Computed values

* rhombohedral C8 Ta5 W3 (R-3m, no. 166): MACE-MPA-0 (machine-learned potential) ΔH_f -0.32 eV atom⁻¹
* cubic Be1 Fe2 V1 (Fm-3m, no. 225): LDA ΔH_f -0.35 eV atom⁻¹
* α-lead orthovanadate: r2SCAN ΔH_f -2.11 eV atom⁻¹ [lab value: Pb3V2O8 (P21/c): formation enthalpy = -567.7 kcal/mol, or -1.894 eV/atom (powder, 298.15 K, from the elements, solution calorimetry)]
* orthorhombic N3 Ta2 V1 (Immm, no. 71): revPBE (remark: doubtful: it includes the strain energy of another functional's geometry) ΔH_f -0.95 eV atom⁻¹
* monoclinic Cu1 Mg5 O6 (C2/m, no. 12): SevenNet-0 (machine-learned potential) ΔH_f -2.34 eV atom⁻¹
* orthorhombic Mo2 Nb1 Se8 W1 (Pmm2, no. 25): PBE+D3(BJ) ΔH_f -0.69 eV atom⁻¹
* orthorhombic Li1 S2 Sb1 (Pmmm, no. 47): LDA ΔH_f -0.61 eV atom⁻¹
* GaAl2BN4 (Ama2): AM05 (remark: doubtful: it includes the strain energy of another functional's geometry) ΔH_f -1.12 eV atom⁻¹
* orthorhombic Ni1 Ru1 Si2 (Pmn2_1, no. 31): SevenNet-0 (machine-learned potential) ΔH_f -0.60 eV atom⁻¹
* tetragonal Ba3 Hf1 O9 Sn2 (P4/mmm, no. 123): PBEsol ΔH_f -2.74 eV atom⁻¹
* tetragonal Er4 Ga8 Ge8 Mn3 (P4/mmm, no. 123): PBE ΔH_f -0.35 eV atom⁻¹
* trigonal Al1 As2 Ga2 P1 (P3m1, no. 156): WC ΔH_f -0.41 eV atom⁻¹
* orthorhombic Co2 Mo1 Ni1 (Pmm2, no. 25): RPBE (remark: doubtful: it includes the strain energy of another functional's geometry) ΔH_f 0.08 eV atom⁻¹
* monoclinic H4 N2 S1 Zn1 (P2_1, no. 4): PET-OMAD-S (machine-learned potential) ΔH_f -0.38 eV atom⁻¹
* monoclinic Al4 As1 N3 (Cm, no. 8): MACE-MPA-0 (machine-learned potential) ΔH_f -0.91 eV atom⁻¹
* monoclinic Hf2 N5 Nb1 Ti2 (Cm, no. 8): PBEsol ΔH_f -1.82 eV atom⁻¹
* tetragonal Bi2 Cs1 La1 O7 (P4/mmm, no. 123): PBE ΔH_f -1.55 eV atom⁻¹
* tetragonal Al1 Bi4 Cd1 Sr2 (I-4m2, no. 119): PBE ΔH_f -0.41 eV atom⁻¹
* InGa2N3 (P3m1): PET-MAD-S 1.6+D3(BJ) (machine-learned potential) ΔH_f -0.47 eV atom⁻¹
* CuAlCr4S8 (F-43m): PBEsol (remark: doubtful: it includes the strain energy of another functional's geometry) ΔH_f -0.75 eV atom⁻¹
* tetragonal ordered Sc0.6In0.4N (I4/mmm, no. 139): PBE (remark: doubtful: it includes the strain energy of another functional's geometry) ΔH_f -0.98 eV atom⁻¹
* rhombohedral Ag1 Er1 Ni6 O8 (R-3, no. 148): PBE+U ΔH_f -1.23 eV atom⁻¹
* trigonal Mo1 N4 Nb1 Ti2 (P3m1, no. 156): PBE ΔH_f -1.09 eV atom⁻¹
* cubic ordered Ba0.5Sr0.5TiO3 (Fm-3m, no. 225): rSCAN (remark: doubtful: it includes the strain energy of another functional's geometry) ΔH_f -3.43 eV atom⁻¹